Computed values

RPBE on rescaled rev-vdW-DF2 geometries gives near-surface diffusion of O deeper into Co/Si-terminated CoSi2(110) (oxygen at 1.2 atoms per nm², moving from its lowest energy minimum at depths up to 2.15 Å to its lowest at depths of 2.15 to 4.3 Å) (remark: not checked against measurements; not the effective barrier, as the route passes a lower minimum that would trap the atom) a saddle-point energy relative to the initial site, ZPE not included of 0.60 eV.